First-principles data

gaseous AlF3(PMe3), name: trifluoro(trimethylphosphine)aluminium
functional: PBE0-D3(BJ)//ωB97X-D3(BJ)
remark: not checked against measurements; the ion is at best metastable
anion vertical detachment energy (the anion is in loosely held pieces): 2.55 eV

gaseous CuCp(C2H4), name: (cyclopentadienyl)(ethylene)copper
functional: ωB97M-V//ωB97X-D3(BJ)
remark: not checked against measurements; the ion is at best metastable
anion vertical detachment energy (the anion is rearranged): 0.74 eV

gaseous ZnCl(dmp), name: chloro(3-dimethylaminopropyl)zinc
functional: ωB97M-V//ωB97X-D3(BJ)
remark: not checked against measurements; the ion is at best metastable
anion vertical detachment energy: 0.83 eV

gaseous CrOF3, name: trifluorooxochromium
functional: CCSD(T)//ωB97X-D3(BJ)
remark: not checked against measurements; a large triples correction; spin-contaminated
anion vertical detachment energy: 4.58 eV